Calculated properties

AM05 run on kappa-AlCFe₃ finished: density of states within about 0.4 eV of the Fermi energy = 1.047 states/eV per atom, spin polarization near the Fermi level = -33.24 %, largest local magnetic moment (spin contribution) = 0.595 Bohr magnetons